DFT results

## TiNbRu2 in P4/mmm
DFT-PBEsol results
E_f: -0.47 eV/atom

## lutetium osmium silicide (LuOsSi) in Pnma, No. 62
DFT (r2SCAN) results
E_f: -0.78 eV/atom

## NaZnSb in Pnma
HSE06+D3 results
E_f: -0.41 eV/atom

## La2NiGeP in P6_3/mmc, No. 194
DFT-PBEsol results
E_f: -1.04 eV/atom

## yttrium zirconium selenide (YZrSe2) in R-3m, No. 166
DFT (r2SCAN) results
E_f: -1.59 eV/atom

## Mg3AsH in Pm-3m
DFT (r2SCAN) results
E_f: -0.07 eV/atom

## ZrNCl in R-3m, No. 166
r²SCAN+rVV10 results
E_f: -2.19 eV/atom

## tungsten molybdenum boride (WMo2B2) in P4/mbm, No. 127
DFT (r2SCAN) results
E_f: -0.36 eV/atom

## CaZn3O4 in I-42m
hybrid DFT (HSE06) results
E_f: -1.84 eV/atom

## Zr3I2Br4 in Cm, No. 8
rev-vdW-DF2 results
E_f: -1.20 eV/atom

## Ca(OH)Br in C2/m
r²SCAN+rVV10 results
E_f: -2.21 eV/atom

## WO2F2 in Fmm2, No. 42
DFT (r2SCAN) results
E_f: -2.62 eV/atom

## potassium barium niobium oxide (KBaNbO4) in Pna2_1, No. 33
DFT (r2SCAN) results
E_f: -2.88 eV/atom

## niobium nickel silicide (NbNi2Si2) in I4/mmm, No. 139
DFT (r2SCAN) results
E_f: -0.60 eV/atom

## RbNaSiF6 in F-43m
DFT (r2SCAN) results
E_f: -3.32 eV/atom

## cubic perovskite CsSrF3
DFT (r2SCAN) results
E_f: -3.67 eV/atom

## Ca4GeS5 in P21/m
r²SCAN+rVV10 results
E_f: -2.02 eV/atom

## sodium copper phosphide (NaCu2P2) in I4/mmm, No. 139
DFT (r2SCAN) results
E_f: -0.37 eV/atom

## cesium yttrium indium fluoride (Cs2YInF6) in Fm-3m, No. 225
DFT (r2SCAN) results
E_f: -3.30 eV/atom

## yttrium ruthenium nitride (Y8Ru4N3) in P4mm, No. 99
r²SCAN+rVV10 results
E_f: -0.94 eV/atom

## Hg-Sn compound HgSn2 in I4/mmm, No. 139
r²SCAN+rVV10 results
E_f: 0.15 eV/atom

## WMoO6 in Pc
DFT (r2SCAN) results
E_f: -2.19 eV/atom

## In(NO2)Cl2 in Imm2, No. 44
rev-vdW-DF2 results
E_f: -0.81 eV/atom

## ordered K0.5Li1.5Bi in P6_3/mmc, No. 194
DFT (r2SCAN) results
E_f: -0.51 eV/atom